DFT results

* Mg2MnH7 (C2/c, no. 15): DFT-PBE formation energy -0.19 eV/atom
* FeO<sub>2</sub> (iron dioxide) (P2/c, #13): r²SCAN+U formation energy -1.21 eV/atom
* KPaF<sub>6</sub> (potassium hexafluoroprotactinate(V)) (P-31c, #163): DFT-r2SCAN formation energy -3.83 eV/atom
* La2TeO6 (P21), no spin: r²SCAN+rVV10 formation energy -2.76 eV/atom
* Sr<sub>2</sub>TiVO<sub>6</sub> (P4/mmm, #123): DFT-r2SCAN formation energy -3.24 eV/atom
* TlCdVO<sub>4</sub> (P1, #1): DFT-r2SCAN formation energy -1.87 eV/atom
* YFeNi<sub>4</sub> (Cmmm, #65): DFT-PBEsol formation energy -0.28 eV/atom
* GdBiSe3 (R3c): r²SCAN+rVV10 formation energy -1.23 eV/atom
* YFe<sub>5</sub>PS<sub>3</sub> (Pm, #6): DFT-r2SCAN formation energy -0.57 eV/atom
* AgInI<sub>4</sub> (R3, #146): DFT-PBE formation energy -0.46 eV/atom
* KCu<sub>2</sub>Te<sub>2</sub> (Pnnm, #58): r²SCAN+rVV10 formation energy -0.34 eV/atom
* IO<sub>2</sub>F (iodine dioxide fluoride) (Pnma, #62): r²SCAN+D4 formation energy -0.63 eV/atom
* Li<sub>2</sub>SrCdP<sub>2</sub> (Pmc2<sub>1</sub>, #26): DFT-PBEsol formation energy -0.74 eV/atom
* V<sub>4</sub>W<sub>3</sub>Re<sub>5</sub> (P4/mmm, #123): DFT-r2SCAN formation energy -0.28 eV/atom
* Na<sub>7</sub>BaUP (P4/nmm, #129): DFT-r2SCAN formation energy -0.23 eV/atom
* EuBeSi (I4<sub>1</sub>md, #109): DFT-r2SCAN formation energy -0.40 eV/atom
* CsInBr4 (P4/n): r²SCAN+rVV10 formation energy -1.39 eV/atom
* CsFe(SO4)2 (P-3m1): r²SCAN+U formation energy -1.77 eV/atom
* Rb2MgHfO4 (P2/c): DFT-r2SCAN formation energy -2.66 eV/atom
* Y<sub>2</sub>FeRh<sub>3</sub> (P6<sub>3</sub>/mmc, #194): DFT-r2SCAN formation energy -0.65 eV/atom
* Ta<sub>2</sub>WMo<sub>3</sub>P<sub>2</sub> (Fmm2, #42): DFT-PBEsol formation energy -0.51 eV/atom
* TlF (Pbcm): DFT-HSE06 formation energy -1.75 eV/atom; vs lab value: formation enthalpy -327 kJ/mol (orthorhombic, 298 K)
* KSiB<sub>3</sub> (Pnnm, #58): r²SCAN+rVV10 formation energy -0.01 eV/atom
* SrAg<sub>4</sub>Sb<sub>2</sub> (R-3m, #166): DFT-PBE formation energy -0.31 eV/atom